Calculated properties

SnPtS3Te (space group P3m1) was studied in rev-vdW-DF2, where its C33 equals 30.67 GPa, its C44 equals 8.02 GPa and its Voigt-Reuss-Hill Poisson ratio ν_VRH equals 0.308.
Lu2SiSe (space group R-3m) was studied in HSE06, where its C33 equals 129.3 GPa, its C44 equals 59.78 GPa, its Voigt-Reuss-Hill Poisson ratio ν_VRH equals 0.214, its longitudinal wave velocity of the polycrystalline aggregate equals 4.070 km/s, its transverse acoustic velocity vT in polycrystalline form equals 2.455 km/s and its elastic-constant Debye temperature TD equals 282.6 K.